Crystal; Space group; Method; Atomic volume [Å³ per atom]
PbGeCO; P3m1; DFT-LDA; 15.8